Calculated properties

When a (001)-oriented rock salt HfC surface (slab thickness = 20.9 Å) is calculated with PBE, the γ_surf is 1.71 J/m2. In experiments on HfC (phase not stated), the mean surface energy is 2.13 J/m² (1723 K, multiphase equilibrium).